DFT results

PBEsol on HSE06 geometries run on monoclinic HfO2 (P21/c), Ba on Hf's site next to a vacancy of O, charge +1, spin 1/2, on the O site with 3 Hf at a mean 2.08 Å, about C1 symmetry, nucleus: Ba with 8 O at 2.40 to 3.35 Å, part of the defect, 2.42 Å from the atom with the most spin (remark: this charge is never the stable one) finished: quadrupole coupling constant eQV_zz/h of ¹³⁷Ba = -140 MHz, integrated spin magnetization in the atom's Voronoi volume = 0.035 electrons